First-principles data

Q: What does HSE give for the (100) surface of SrNbNO2 in I4cm (8.3 Å film)?
A: The ionization energy is 5.69 eV.

Q: What does r²SCAN give for the (100) surface of CoPTe in Pca21 (5.8 Å film)?
A: The ionization energy is 4.81 eV.

Q: What does r2SCAN+SOC give for a (11-20)-oriented surface of ordered Ga0.8Al0.2P0.6As0.4 in R3m (slab thickness = 7.8 Å)?
A: The ionization energy is 5.52 eV.

Task: estimate the r²SCAN result for a (11-20)-oriented surface of ordered Cd0.25Zn0.75S0.5Te0.5 in P3m1 (slab thickness = 6.2 Å).
Answer: ionization energy 5.80 eV

Q: What does HSE give for a neutral V_{At} center (next to 1 Mg and 2 Sn) in a sheet of MgSnAt4 (cell size N_atoms = 36)?
A: The ionization energy is 4.89 eV.

Task: estimate the r²SCAN result for the (001) surface of NaCuZrTe3 in Pnma (16.3 Å film).
Answer: ionization energy 4.79 eV

Task: estimate the r²SCAN result for a (010)-oriented surface of Fe2P2O7 in P21/c (slab thickness = 14.7 Å).
Answer: ionization energy 4.22 eV

Task: estimate the TASK result for a (100)-oriented surface of perovskite LaYO3 (slab thickness = 12.1 Å).
Answer: ionization energy 5.07 eV

Q: What does HISS+SOC give for a two-dimensional structure of Ca2PbI6 in P-31m (1L nanosheet)?
A: The ionization energy is 7.19 eV.

Task: estimate the GGA-PBEsol result for the (001) surface of GaAlP2 in P21/m (6.4 Å film).
Answer: ionization energy 5.70 eV

Task: estimate the vdW-DF3-opt2 result for the (10-10) surface of NaIrS2 in P-3m1 (15.7 Å film).
Answer: ionization energy 4.66 eV

Task: estimate the HSE06+D3 result for a two-dimensional structure of InSiTe3 in P-31m (3-layer-thick film).
Answer: ionization energy 5.59 eV

Task: estimate the r²SCAN result for a (010) film of Cs2HOCl (about 9 Å thick (on the ordered crystal's own axes), with Tl for the outermost Cs).
Answer: ionization energy 4.84 eV

Q: What does GGA-PBEsol give for a (10-10)-oriented surface of In2Ga4As3Sb3 in P31m (slab thickness = 12.7 Å)?
A: The ionization energy is 4.66 eV.

Q: What does LDA give for the (001) surface of Ca2NbN3 in C2/c (7.9 Å film)?
A: The ionization energy is 3.37 eV.

Q: What does r²SCAN give for the (010) surface of Cu2HgIn2S5 in Cm (3.9 Å film)?
A: The ionization energy is 5.06 eV.

Task: estimate the r2SCAN+rVV10 result for a (010)-oriented surface of Tl4InI5 in Immm (slab thickness = 13.7 Å).
Answer: ionization energy 5.06 eV

Q: What does HSE give for a (11-20)-oriented surface of BaRuPtO6 in P312 (slab thickness = 10.5 Å)?
A: The ionization energy is 6.14 eV.

Task: estimate the GGA-PBEsol result for a (010)-oriented surface of ordered In0.8Ga0.2P0.2As0.8 in Cm (slab thickness = 4.2 Å).
Answer: ionization energy 5.19 eV

Task: estimate the GGA-PBEsol result for a (001)-oriented surface of AlVO4 in C2/m (slab thickness = 18.1 Å).
Answer: ionization energy 7.11 eV

Task: estimate the mTASK result for a (001)-oriented surface of Cs2PdH2 in Pnnm (slab thickness = 13.6 Å).
Answer: ionization energy 2.33 eV

Q: What does r2SCAN+D3(BJ) give for a two-dimensional structure of RaGa2Br6 in R3 (1L nanosheet)?
A: The ionization energy is 7.03 eV.

Task: estimate the HSE result for the (10-11) surface of PbMn2Cl6 in P-31m (12.4 Å film).
Answer: ionization energy 7.42 eV

Q: What does r²SCAN give for a (11-20)-oriented surface of ordered K0.5Na0.5CuTe in P-3m1 (slab thickness = 4.4 Å)?
A: The ionization energy is 4.24 eV.